Relaxed structures from a DFT study of interstitial Pt in Al7BN8 (Cm)

They can include metastable forms and reference structures, such as a clean host or a free molecule. Learned potentials proposed many of the starting structures, and made any amorphous part.

A periodic cell (Al42B6N48Pt), relaxed in HSE06:
97
Lattice="9.7657 0 0.0055 4.8829 -9.1373 0.0027 -0.0177 0 -10.5579" pbc="T T T"
Al 9.773 -6.087 -10.551
Al 0.007 -0.005 -10.557
N 8.033 -9.13 -10.546
Al 9.889 -9.106 -10.531
Al 5.006 -6.124 -10.535
N 12.916 -6.098 -10.543
Al 4.906 -3.046 -10.548
Al 9.958 -3.046 -10.548
Al 7.358 -4.678 -9.819
Al 7.359 -1.415 -9.817
Al 2.566 -4.587 -9.669
N 10.484 -4.592 -9.698
Al 2.565 -1.503 -9.669
N 10.484 -1.499 -9.698
Al 7.394 -7.663 -9.63
N 5.507 -7.649 -9.616
N 10.39 -7.579 -9.614
Al 12.276 -7.565 -9.627
N 5.489 -4.562 -9.631
N 5.488 -1.53 -9.63
N 8.154 -5.096 -8.183
N 8.154 -1.002 -8.179
Pt 7.928 -3.049 -8.069
Al 9.969 -4.65 -7.923
Al 9.968 -1.443 -7.923
N 7.941 -7.874 -7.773
Al 4.961 -7.605 -7.843
Al 9.844 -7.624 -7.841
N 12.822 -7.357 -7.768
N 3.059 -4.658 -7.795
Al 4.965 -4.588 -7.831
Al 4.965 -1.501 -7.829
N 3.056 -1.429 -7.792
N 5.771 -9.116 -6.991
Al 12.283 -8.988 -7
Al 7.4 -6.243 -7.004
N 5.568 -6.088 -6.976
N 10.655 -6.113 -6.986
B 12.254 -6.079 -6.984
Al 2.507 -3.046 -6.957
N 10.426 -3.046 -6.989
B 2.491 -0.017 -6.996
N 5.568 -0.002 -6.975
N 5.559 -3.043 -6.776
B 7.001 -3.046 -6.408
N 12.76 -6.07 -5.383
N 2.994 -0.024 -5.386
Al 4.881 -6.092 -5.265
N 8.007 -6.091 -5.265
Al 9.891 -6.09 -5.263
Al 9.742 -3.046 -5.276
Al 0.126 -0.002 -5.27
Al 4.88 0 -5.263
N 8.007 -0.001 -5.264
N 3.046 -3.046 -5.196
N 7.764 -3.046 -5.153
Al 4.866 -3.045 -5.061
N 5.502 -7.596 -4.364
Al 7.382 -7.607 -4.382
N 10.384 -7.632 -4.361
Al 12.264 -7.623 -4.378
N 10.342 -4.546 -4.351
N 10.341 -1.546 -4.351
Al 7.337 -4.678 -4.266
Al 2.455 -4.552 -4.338
N 5.465 -4.616 -4.298
Al 2.454 -1.54 -4.337
N 5.466 -1.475 -4.296
Al 7.338 -1.413 -4.265
N 12.809 -7.722 -2.555
Al 4.96 -7.628 -2.588
Al 9.843 -7.601 -2.585
N 7.926 -7.507 -2.558
Al 9.846 -4.587 -2.564
Al 9.846 -1.504 -2.564
N 7.931 -4.732 -2.491
Al 4.948 -4.577 -2.526
N 3.038 -4.436 -2.506
N 3.037 -1.657 -2.506
Al 4.947 -1.514 -2.525
N 7.931 -1.359 -2.489
N 10.616 -3.045 -1.754
N 5.558 -9.128 -1.72
Al 7.392 -9.135 -1.701
N 10.6 -9.115 -1.726
B 12.248 -9.077 -1.732
B 7.365 -6.153 -1.736
N 5.717 -6.114 -1.73
N 10.441 -6.1 -1.718
Al 12.275 -6.094 -1.698
B 2.477 -3.045 -1.727
N 5.572 -3.045 -1.708
Al 7.411 -3.046 -1.729
N 12.766 -9.053 -0.236
N 7.883 -6.177 -0.241
N 3.045 -3.045 -0.151
N 8.08 -3.046 -0.011

A periodic cell (Al42B6N48Pt, charge -1, net moment 1 μB), relaxed in HSE06:
97
Lattice="9.7657 0 0.0055 4.8829 -9.1373 0.0027 -0.0177 0 -10.5579" pbc="T T T"
N 8.033 -9.13 -10.543
Al 9.89 -9.109 -10.533
Al 5.006 -6.126 -10.525
Al 9.77 -6.092 -10.547
N 12.912 -6.112 -10.531
Al 4.91 -3.054 -10.548
Al 9.947 -3.052 -10.55
Al 9.756 -0.021 -10.539
Al 7.37 -4.65 -9.796
Al 7.36 -1.433 -9.837
Al 2.559 -4.599 -9.658
N 10.474 -4.597 -9.692
Al 2.575 -1.511 -9.67
N 10.502 -1.513 -9.71
N 5.494 -7.66 -9.612
Al 7.382 -7.666 -9.625
N 10.39 -7.584 -9.616
Al 12.279 -7.593 -9.609
N 5.494 -4.565 -9.629
N 5.484 -1.532 -9.637
N 8.206 -0.916 -8.258
N 8.125 -5.036 -8.137
Pt 7.948 -2.972 -8.06
Al 9.946 -4.628 -7.912
Al 9.981 -1.452 -7.932
N 7.937 -7.861 -7.777
Al 4.932 -7.629 -7.836
Al 9.844 -7.617 -7.842
N 3.057 -4.67 -7.796
Al 4.976 -4.59 -7.817
Al 4.969 -1.515 -7.82
N 3.052 -1.425 -7.797
N 12.797 -7.374 -7.747
N 5.779 -9.123 -6.988
N 10.428 -9.128 -6.98
Al 12.269 -9.071 -6.977
Al 7.39 -6.232 -6.999
N 5.556 -6.112 -6.977
N 10.643 -6.103 -6.988
B 12.247 -6.089 -6.99
Al 2.521 -3.051 -6.954
N 10.442 -3.047 -6.972
B 2.489 -0.014 -6.999
N 5.529 -3.054 -6.813
B 6.995 -2.724 -6.362
N 12.758 -6.068 -5.378
N 2.996 -0.026 -5.384
Al 4.879 -6.099 -5.266
N 8.012 -6.112 -5.265
Al 9.892 -6.094 -5.263
Al 9.737 -3.05 -5.261
Al 0.143 -0.002 -5.263
Al 4.881 -0.008 -5.268
N 12.922 -9.108 -5.247
N 3.054 -3.053 -5.19
Al 4.882 -3.057 -5.095
N 7.811 -3.079 -5.105
N 5.514 -7.595 -4.354
Al 7.388 -7.612 -4.376
N 10.386 -7.638 -4.361
Al 12.268 -7.619 -4.379
Al 7.344 -4.682 -4.29
Al 2.46 -4.555 -4.334
N 5.466 -4.624 -4.303
N 10.353 -4.557 -4.343
Al 2.467 -1.547 -4.335
N 5.455 -1.484 -4.3
N 10.361 -1.545 -4.345
Al 7.342 -1.429 -4.332
N 12.808 -7.715 -2.556
Al 4.959 -7.632 -2.584
Al 9.843 -7.606 -2.586
Al 9.84 -4.596 -2.565
Al 9.835 -1.506 -2.569
N 7.928 -7.515 -2.548
N 7.924 -4.755 -2.497
Al 4.951 -4.583 -2.533
N 3.04 -4.443 -2.5
N 3.038 -1.662 -2.498
Al 4.95 -1.522 -2.533
N 7.919 -1.351 -2.519
N 10.614 -3.052 -1.755
Al 7.408 -3.048 -1.767
N 5.552 -9.134 -1.713
N 10.593 -9.119 -1.733
B 12.248 -9.088 -1.75
N 5.714 -6.117 -1.723
B 7.365 -6.145 -1.729
N 10.439 -6.106 -1.713
Al 12.275 -6.1 -1.689
B 2.476 -3.053 -1.724
N 5.569 -3.052 -1.713
Al 2.505 -0.005 -1.699
N 12.756 -9.063 -0.261
N 7.879 -6.17 -0.221
N 3.047 -3.059 -0.149
N 8.076 -3.051 -0.06

A periodic cell (Al42B6N48Pt, charge -2), relaxed in HSE06 with forces of up to 0.24 eV/Å left:
97
Lattice="9.7657 0 0.0055 4.8829 -9.1373 0.0027 -0.0177 0 -10.5579" pbc="T T T"
N 12.97 -6.085 -10.54
Al 4.918 -3.073 -10.537
N 8.049 -3.096 -10.511
Al 9.93 -3.067 -10.517
Al 5.062 -0.004 -10.534
Al 9.696 -6.109 -10.435
Al 7.418 -7.498 -9.87
N 5.513 -7.642 -9.691
N 10.585 -7.631 -9.723
Al 12.419 -7.613 -9.665
Al 7.492 -4.658 -9.573
Al 2.541 -4.619 -9.63
N 5.567 -4.566 -9.633
N 10.466 -4.572 -9.646
N 5.499 -1.561 -9.622
Al 7.39 -1.594 -9.631
Al 2.521 -1.48 -9.613
N 10.403 -1.512 -9.612
N 8.545 -6.175 -8.686
Al 10.102 -7.474 -7.965
Al 9.727 -4.684 -7.918
Al 5.014 -4.559 -7.859
Al 5.124 -7.666 -7.843
N 12.911 -7.512 -7.782
N 3.119 -4.776 -7.785
N 3.021 -1.656 -7.755
Al 9.788 -1.66 -7.844
N 7.896 -1.579 -7.792
Al 4.937 -1.489 -7.837
Pt 7.88 -8.034 -7.665
N 7.839 -4.11 -7.69
Al 7.435 -5.81 -7.054
N 10.454 -9.101 -6.996
Al 12.306 -9.109 -6.956
N 5.589 -6.072 -6.997
N 10.76 -6.067 -6.972
B 12.324 -6.096 -6.981
Al 2.467 -3.231 -6.952
N 10.399 -3.168 -6.989
N 5.672 -2.983 -6.979
B 7.31 -2.92 -6.98
N 0.719 -0.213 -6.921
B 2.322 -0.471 -6.784
N 12.814 -6.13 -5.352
Al 4.929 -6.117 -5.286
N 8.052 -6.072 -5.299
Al 9.932 -6.119 -5.279
Al 9.754 -3.099 -5.274
N 7.861 -2.995 -5.347
N 2.973 -0.195 -5.256
Al 4.882 -0.03 -5.282
N 3.121 -3.127 -5.222
Al 4.995 -3.054 -5.247
Al 0.087 -0.081 -5.199
N 7.994 -0.018 -5.204
Al 7.4 -7.632 -4.459
N 10.385 -7.662 -4.354
N 5.519 -7.639 -4.391
N 5.515 -4.603 -4.372
Al 7.394 -4.582 -4.401
Al 12.266 -7.662 -4.337
Al 2.512 -4.604 -4.329
N 10.404 -4.589 -4.336
Al 2.48 -1.685 -4.27
N 10.369 -1.623 -4.307
N 5.494 -1.519 -4.332
Al 7.369 -1.502 -4.316
Al 4.982 -7.652 -2.606
Al 9.851 -7.612 -2.568
N 7.937 -7.532 -2.631
N 7.94 -4.682 -2.603
Al 4.965 -4.571 -2.598
Al 9.86 -4.621 -2.557
Al 4.981 -1.563 -2.554
N 12.829 -7.771 -2.501
N 3.056 -4.471 -2.494
N 3.065 -1.728 -2.468
Al 9.848 -1.556 -2.542
N 7.937 -1.417 -2.481
B 7.354 -6.075 -1.853
N 5.703 -6.106 -1.819
Al 2.543 -0.022 -1.752
N 10.434 -6.118 -1.67
Al 12.271 -6.121 -1.666
B 2.497 -3.07 -1.677
N 5.577 -3.079 -1.706
Al 7.418 -3.096 -1.677
N 10.622 -3.075 -1.713
N 0.701 -0.025 -1.737
N 5.743 -0.028 -1.739
B 7.379 -0.039 -1.705
N 7.835 -6.066 -0.442
N 3.036 -3.051 -0.105
N 7.94 -0.059 -0.14
N 8.076 -9.131 -0.023
Al 5.087 -6.077 -0.02
Al 0.062 -0.032 -0.01

A periodic cell (Al42B6N48Pt, charge -3, net moment 1 μB), relaxed in HSE06 with forces of up to 0.19 eV/Å left:
97
Lattice="9.7657 0 0.0055 4.8829 -9.1373 0.0027 -0.0177 0 -10.5579" pbc="T T T"
Al 9.708 -6.106 -10.46
Al 4.914 -3.071 -10.533
N 8.042 -3.1 -10.5
Al 9.923 -3.059 -10.515
Al 5.054 -0.011 -10.533
Al 7.421 -7.483 -9.869
N 5.518 -7.636 -9.694
N 10.573 -7.632 -9.733
Al 12.41 -7.613 -9.705
Al 2.539 -4.618 -9.67
N 10.459 -4.571 -9.657
Al 7.491 -4.665 -9.574
N 5.568 -4.57 -9.637
N 5.495 -1.563 -9.609
Al 7.386 -1.6 -9.612
Al 2.518 -1.471 -9.59
N 10.399 -1.508 -9.599
N 8.523 -6.175 -8.692
Al 10.097 -7.481 -7.973
Al 5.111 -7.663 -7.851
Al 9.726 -4.686 -7.925
Al 5.008 -4.563 -7.866
N 12.908 -7.526 -7.834
N 3.116 -4.768 -7.836
Al 9.788 -1.658 -7.832
N 7.895 -1.578 -7.771
Al 4.934 -1.492 -7.824
Pt 7.871 -8.032 -7.652
N 7.84 -4.11 -7.685
N 3.018 -1.661 -7.729
Al 7.434 -5.809 -7.052
N 10.456 -9.102 -6.994
N 5.591 -6.072 -7.002
N 10.747 -6.065 -6.999
B 12.33 -6.095 -7.021
N 10.4 -3.171 -6.989
N 5.669 -2.989 -6.973
B 7.316 -2.92 -6.968
Al 12.309 -9.092 -6.947
Al 2.47 -3.255 -6.939
N 0.719 -0.208 -6.914
B 2.33 -0.478 -6.767
N 12.814 -6.132 -5.507
Al 4.912 -6.117 -5.286
N 8.055 -6.072 -5.299
Al 9.946 -6.119 -5.286
Al 9.765 -3.104 -5.267
N 7.865 -2.989 -5.344
Al 4.893 -0.028 -5.275
N 12.87 -9.123 -5.185
N 3.114 -3.164 -5.202
Al 4.984 -3.06 -5.24
N 2.977 -0.207 -5.246
Al 0.078 -0.076 -5.192
Al 7.403 -7.635 -4.456
N 10.392 -7.66 -4.357
N 5.522 -7.64 -4.39
N 5.518 -4.603 -4.37
Al 7.397 -4.58 -4.397
Al 12.298 -7.575 -4.295
Al 2.545 -4.695 -4.282
N 10.413 -4.593 -4.339
Al 2.483 -1.706 -4.259
N 10.37 -1.621 -4.304
N 5.495 -1.523 -4.33
Al 7.372 -1.486 -4.309
Al 4.952 -7.646 -2.605
Al 9.869 -7.614 -2.571
N 7.946 -7.524 -2.63
N 7.949 -4.687 -2.603
Al 4.937 -4.576 -2.596
Al 9.878 -4.616 -2.561
N 3.066 -1.687 -2.459
Al 4.978 -1.567 -2.55
Al 9.844 -1.551 -2.537
N 7.938 -1.454 -2.477
N 12.818 -7.9 -2.436
N 3.046 -4.336 -2.424
B 7.364 -6.077 -1.861
N 5.708 -6.106 -1.819
Al 12.305 -6.117 -1.782
N 10.449 -6.117 -1.68
N 5.578 -3.084 -1.7
Al 7.418 -3.112 -1.674
N 10.611 -3.056 -1.703
B 2.51 -3.039 -1.664
B 7.39 -0.068 -1.694
N 0.701 -0.018 -1.733
Al 2.541 -0.002 -1.746
N 5.732 -0.046 -1.73
N 7.847 -6.063 -0.451
N 3.034 -3.018 -0.078
N 7.938 -0.087 -0.116
N 8.069 -9.124 -0.01
Al 5.076 -6.077 -0.031
N 12.98 -6.087 -0.036
Al 0.059 -0.031 -0.006

A periodic cell (Al42B6N48Pt, charge -4), relaxed in HSE06 with forces of up to 0.17 eV/Å left:
97
Lattice="9.7657 0 0.0055 4.8829 -9.1373 0.0027 -0.0177 0 -10.5579" pbc="T T T"
Al 9.723 -6.105 -10.49
Al 4.909 -3.073 -10.536
N 8.03 -3.104 -10.488
Al 9.911 -3.05 -10.513
Al 5.04 -0.019 -10.534
Al 7.426 -7.471 -9.863
N 5.524 -7.631 -9.693
N 10.561 -7.633 -9.743
Al 12.402 -7.615 -9.743
Al 2.533 -4.618 -9.707
N 10.449 -4.571 -9.667
Al 7.489 -4.673 -9.571
N 5.568 -4.574 -9.638
N 5.489 -1.565 -9.6
Al 7.382 -1.605 -9.593
Al 2.513 -1.465 -9.571
N 10.394 -1.502 -9.59
N 8.501 -6.174 -8.688
Al 10.095 -7.491 -7.981
Al 5.098 -7.656 -7.854
N 12.903 -7.537 -7.878
N 3.111 -4.759 -7.879
Al 9.723 -4.687 -7.931
Al 5.002 -4.567 -7.867
Al 9.789 -1.654 -7.822
N 7.895 -1.578 -7.754
Al 4.93 -1.497 -7.813
N 7.841 -4.107 -7.679
N 3.015 -1.664 -7.711
Pt 7.856 -8.031 -7.649
B 12.328 -6.093 -7.067
N 10.46 -9.105 -6.991
N 5.589 -6.072 -6.994
N 10.736 -6.065 -7.028
Al 7.428 -5.802 -7.042
N 10.403 -3.173 -6.989
N 5.67 -2.992 -6.969
B 7.323 -2.917 -6.956
Al 12.316 -9.077 -6.938
Al 2.475 -3.273 -6.929
N 0.723 -0.203 -6.911
B 2.342 -0.478 -6.757
N 12.801 -6.132 -5.612
Al 4.879 -6.117 -5.265
N 8.066 -6.072 -5.3
Al 9.969 -6.117 -5.291
Al 9.777 -3.109 -5.26
N 7.874 -2.982 -5.341
Al 4.904 -0.024 -5.264
N 12.873 -9.098 -5.172
N 3.117 -3.191 -5.187
Al 4.984 -3.066 -5.234
N 2.985 -0.217 -5.24
Al 0.08 -0.07 -5.188
N 10.405 -7.656 -4.36
N 5.536 -7.643 -4.392
Al 7.411 -7.636 -4.45
N 5.535 -4.6 -4.372
Al 7.407 -4.579 -4.391
Al 12.339 -7.497 -4.252
N 10.428 -4.594 -4.341
Al 2.487 -1.723 -4.252
N 10.372 -1.62 -4.302
N 5.499 -1.527 -4.326
Al 7.378 -1.472 -4.303
Al 2.585 -4.773 -4.239
Al 4.901 -7.615 -2.616
Al 9.894 -7.62 -2.573
N 7.962 -7.518 -2.627
N 7.966 -4.691 -2.602
Al 4.888 -4.608 -2.607
Al 9.903 -4.608 -2.562
N 3.06 -1.65 -2.453
Al 4.969 -1.58 -2.546
N 7.932 -1.49 -2.472
Al 9.835 -1.538 -2.534
N 12.789 -7.995 -2.394
N 3.018 -4.243 -2.379
B 7.378 -6.079 -1.865
Al 12.347 -6.117 -1.889
N 5.733 -6.107 -1.814
N 5.575 -9.135 -1.733
Al 7.416 -9.117 -1.74
N 10.472 -6.117 -1.693
N 5.57 -3.105 -1.703
Al 7.411 -3.135 -1.671
N 10.595 -3.03 -1.692
N 5.717 -0.071 -1.72
B 7.387 -0.108 -1.68
B 2.508 -2.998 -1.65
N 7.864 -6.063 -0.455
N 12.978 -6.088 -0.077
N 3.031 -2.994 -0.057
N 7.934 -0.113 -0.096
N 8.056 -9.117 0.003
Al 5.072 -6.078 -0.043
Al 0.054 -0.026 -0.008

A periodic cell (Al42B6N48Pt, charge +2, net moment 2 μB), relaxed in HSE06:
97
Lattice="9.7657 0 0.0055 4.8829 -9.1373 0.0027 -0.0177 0 -10.5579" pbc="T T T"
Al 9.891 -9.109 -10.545
Al 5.019 -6.121 -10.531
N 12.925 -6.112 -10.549
N 8.036 -3.041 -10.537
Al 7.335 -1.415 -9.882
Al 7.381 -4.651 -9.776
Al 2.597 -1.584 -9.842
Al 2.565 -4.605 -9.703
N 10.477 -4.601 -9.706
N 10.481 -1.494 -9.704
N 5.502 -7.657 -9.604
Al 7.377 -7.681 -9.631
N 10.368 -7.585 -9.605
Al 12.262 -7.569 -9.637
N 5.507 -4.555 -9.614
N 5.485 -1.547 -9.649
N 8.039 -0.994 -8.188
N 8.16 -4.93 -8.091
N 2.977 -1.764 -8.01
Al 4.928 -7.573 -7.852
Al 10.04 -4.75 -7.941
Pt 8.239 -2.891 -7.945
Al 4.867 -1.542 -7.886
Al 0.929 -1.435 -7.898
Al 9.838 -7.654 -7.833
N 12.805 -7.399 -7.77
N 3.035 -4.782 -7.802
Al 4.949 -4.615 -7.846
N 7.92 -7.801 -7.715
Al 12.231 -8.967 -6.963
N 10.646 -6.171 -6.967
N 5.564 -6.082 -6.971
Al 7.397 -6.132 -6.964
B 12.265 -6.127 -6.986
Al 2.538 -3.22 -6.975
N 10.367 -3.079 -7.008
N 5.508 -0.06 -6.999
N 5.785 -9.012 -6.917
N 5.617 -3.058 -6.836
B 7.264 -8.742 -6.737
B 7.002 -3.024 -6.405
N 7.853 -9.079 -5.378
N 12.753 -6.083 -5.392
Al 9.757 -9.126 -5.263
Al 4.871 -6.09 -5.256
N 7.969 0 -5.253
Al 4.95 -9.122 -5.216
N 7.996 -6.066 -5.233
Al 9.878 -6.094 -5.244
N 3.041 -3.044 -5.236
N 7.75 -3.041 -5.165
Al 9.723 -3.046 -5.247
Al 4.873 -3.049 -5.089
N 10.372 -7.635 -4.358
Al 12.248 -7.614 -4.36
N 10.341 -4.541 -4.361
Al 2.442 -1.534 -4.358
N 10.335 -1.54 -4.37
N 5.485 -7.585 -4.341
Al 7.358 -7.545 -4.31
Al 2.454 -4.561 -4.348
N 5.458 -4.607 -4.309
N 5.436 -1.476 -4.319
Al 7.322 -4.665 -4.238
Al 7.307 -1.407 -4.25
N 12.8 -7.73 -2.551
Al 4.946 -7.623 -2.566
Al 9.842 -7.604 -2.578
Al 9.843 -4.593 -2.567
Al 9.844 -1.508 -2.567
N 7.926 -7.486 -2.522
N 7.93 -4.73 -2.468
Al 4.939 -4.579 -2.535
N 3.029 -4.449 -2.54
N 3.025 -1.65 -2.538
Al 4.933 -1.519 -2.537
N 7.929 -1.37 -2.489
B 2.476 -3.086 -1.767
N 10.604 -3.052 -1.762
N 5.554 -9.132 -1.721
Al 7.387 -9.129 -1.716
N 10.599 -9.122 -1.735
B 12.242 -9.07 -1.74
N 5.72 -6.106 -1.72
B 7.357 -6.14 -1.708
N 10.442 -6.103 -1.723
Al 12.275 -6.099 -1.705
Al 7.406 -3.05 -1.729
N 5.572 -3.047 -1.728
N 12.763 -9.047 -0.241
N 7.879 -6.166 -0.187
N 3.051 -3.106 -0.246
Al 4.901 -9.134 -0.004
N 8.054 -9.135 0.004
Al 9.786 -6.103 -0.013
Al 4.933 -3.069 -0.017
Al 9.962 -3.051 -0.001

A periodic cell (Al42B6N48Pt, charge +2), relaxed in HSE06 with forces of up to 0.13 eV/Å left:
97
Lattice="9.7657 0 0.0055 4.8829 -9.1373 0.0027 -0.0177 0 -10.5579" pbc="T T T"
Al -0.005 -0.018 -10.556
N 8.024 -9.13 -10.549
Al 5.029 -6.118 -10.522
N 12.931 -6.129 -10.55
Al 2.615 -1.603 -9.867
Al 7.308 -1.459 -9.941
Al 2.561 -4.624 -9.71
Al 7.412 -4.585 -9.718
N 10.472 -4.613 -9.71
N 5.456 -1.556 -9.675
N 10.493 -1.508 -9.673
N 5.493 -7.667 -9.605
Al 7.366 -7.671 -9.629
N 10.367 -7.597 -9.608
Al 12.265 -7.597 -9.641
N 5.525 -4.549 -9.608
N 7.816 -0.978 -8.236
Al 10.034 -4.765 -7.951
N 8.168 -4.743 -7.988
N 2.99 -1.798 -8.024
Al 4.928 -7.569 -7.853
Al 4.958 -4.614 -7.851
Al 4.888 -1.558 -7.896
Al 1.064 -1.42 -7.877
Al 9.821 -7.653 -7.839
N 12.803 -7.417 -7.767
N 3.047 -4.807 -7.815
Pt 8.463 -2.631 -7.806
N 7.907 -7.743 -7.709
Al 12.16 -8.957 -6.953
N 10.644 -6.181 -6.973
N 5.567 -6.078 -6.971
Al 7.402 -6.058 -6.953
B 12.264 -6.143 -6.992
Al 2.558 -3.261 -6.986
N 10.389 -3.122 -7.017
N 5.449 -0.054 -6.991
N 5.799 -8.996 -6.914
N 5.65 -3.07 -6.853
B 7.259 -8.675 -6.712
B 7.036 -3.021 -6.435
N 7.842 -9.059 -5.37
N 12.751 -6.092 -5.395
Al 9.738 -9.124 -5.254
Al 4.868 -6.098 -5.257
N 7.96 -0.006 -5.269
Al 4.943 -9.128 -5.222
N 7.998 -6.071 -5.223
Al 9.88 -6.1 -5.244
N 3.046 -3.05 -5.249
N 7.745 -3.068 -5.163
Al 9.722 -3.057 -5.239
Al 4.888 -3.058 -5.112
N 10.37 -7.639 -4.356
Al 12.247 -7.623 -4.359
Al 2.459 -4.568 -4.351
N 10.346 -4.548 -4.36
Al 2.442 -1.538 -4.365
N 10.334 -1.546 -4.378
N 5.477 -7.593 -4.337
Al 7.35 -7.536 -4.29
N 5.451 -4.616 -4.313
N 5.426 -1.482 -4.329
Al 7.299 -1.419 -4.268
Al 7.315 -4.675 -4.234
N 12.799 -7.739 -2.554
Al 4.944 -7.63 -2.559
Al 9.84 -7.608 -2.578
Al 9.843 -4.6 -2.564
Al 9.841 -1.517 -2.57
N 7.924 -7.485 -2.499
N 7.93 -4.742 -2.47
Al 4.935 -4.588 -2.54
N 3.025 -4.46 -2.545
N 3.022 -1.655 -2.544
Al 4.931 -1.528 -2.545
N 7.925 -1.379 -2.511
B 12.244 -9.082 -1.755
B 2.473 -3.099 -1.773
N 10.602 -3.059 -1.76
Al 7.381 -9.135 -1.715
N 10.594 -9.129 -1.744
N 5.719 -6.109 -1.713
B 7.356 -6.128 -1.689
N 10.442 -6.11 -1.721
Al 12.276 -6.111 -1.705
N 5.569 -3.057 -1.742
Al 7.404 -3.064 -1.745
N 0.666 -0.006 -1.719
N 12.759 -9.067 -0.258
N 3.051 -3.13 -0.259
N 7.877 -6.139 -0.143
Al 9.899 -9.114 0.002
Al 9.786 -6.111 -0.015
Al 4.931 -3.085 -0.033
Al 9.951 -3.054 0.004
N 8.055 -3.044 -0.02

A periodic cell (Al42B6N48Pt, charge +4), relaxed in DD-RSH-CAM:
97
Lattice="9.7657 0 0.0055 4.8829 -9.1373 0.0027 -0.0177 0 -10.5579" pbc="T T T"
Al 9.684 -6.029 -10.539
Al 9.684 -0.063 -10.538
N 7.815 -3.046 -10.377
Al 2.854 -4.618 -9.719
N 5.245 -4.583 -9.666
Al 7.117 -4.591 -9.682
Al 2.865 -1.477 -9.721
N 5.242 -1.509 -9.668
Al 7.115 -1.501 -9.683
N 5.44 -7.7 -9.607
Al 7.317 -7.631 -9.624
Al 12.2 -7.599 -9.622
N 10.322 -7.529 -9.603
N 10.431 -4.528 -9.621
N 10.43 -1.562 -9.619
Pt 9.099 -3.045 -8.724
N 2.98 -4.575 -7.895
N 7.697 -4.301 -7.866
N 7.694 -1.791 -7.867
N 2.984 -1.531 -7.9
Al 9.806 -7.677 -7.838
Al 4.923 -7.552 -7.842
Al 10.863 -4.763 -7.822
Al 4.881 -4.574 -7.834
Al 4.882 -1.52 -7.834
Al 1.105 -1.329 -7.829
N 7.904 -7.647 -7.718
N 12.786 -7.583 -7.717
N 10.461 -3.045 -7.075
N 5.528 -6.044 -6.998
Al 7.382 -5.957 -6.966
Al 2.683 -3.05 -6.958
N 5.54 -3.046 -6.977
B 7.124 -3.046 -6.985
Al 7.381 -0.134 -6.967
N 5.528 -0.048 -6.998
N 5.796 -8.931 -6.899
N 10.676 -6.296 -6.897
B 7.279 -8.628 -6.717
B 12.164 -6.593 -6.721
N 7.869 -9.019 -5.38
N 12.752 -6.208 -5.378
N 7.783 -3.046 -5.438
Al 9.776 -9.119 -5.256
Al 4.893 -6.11 -5.259
Al 9.687 -3.046 -5.344
Al 4.952 -9.113 -5.212
N 7.98 -6.051 -5.246
Al 9.835 -6.115 -5.209
N 3.1 -3.046 -5.234
Al 4.977 -3.046 -5.196
N 7.98 -0.041 -5.247
Al 2.452 -4.58 -4.425
N 5.467 -4.603 -4.355
N 10.346 -4.541 -4.423
Al 2.452 -1.512 -4.425
N 5.467 -1.487 -4.355
N 10.345 -1.549 -4.423
Al 12.23 -7.724 -4.29
N 5.477 -7.592 -4.319
N 10.36 -7.636 -4.316
Al 7.347 -7.504 -4.29
Al 7.34 -4.572 -4.348
Al 7.34 -1.519 -4.348
Al 4.928 -7.645 -2.554
Al 9.811 -7.584 -2.552
Al 4.967 -4.567 -2.588
Al 9.799 -4.598 -2.633
N 3.03 -4.436 -2.599
N 3.029 -1.657 -2.599
Al 4.966 -1.525 -2.588
Al 9.8 -1.494 -2.633
N 12.778 -7.77 -2.482
N 7.896 -7.459 -2.484
N 7.899 -4.687 -2.496
N 7.901 -1.405 -2.496
B 2.448 -3.047 -2.135
N 10.651 -3.045 -1.944
Al 7.339 -9.126 -1.721
N 10.571 -9.124 -1.734
B 12.189 -9.134 -1.714
N 5.688 -6.103 -1.736
B 7.306 -6.096 -1.716
N 10.391 -6.057 -1.691
Al 12.222 -6.104 -1.718
N 5.56 -3.046 -1.726
Al 7.417 -3.046 -1.658
N 0.625 -0.034 -1.696
Al 10.798 -3.044 -0.154
N 7.797 -6.071 -0.081
N 2.945 -3.048 -0.141
Al 4.857 -3.048 -0.074
N 7.796 -0.021 -0.082
N 8.002 -9.059 -0.01
Al 9.867 -9.033 -0.017
Al 4.983 -6.195 -0.019
N 12.884 -6.17 -0.008
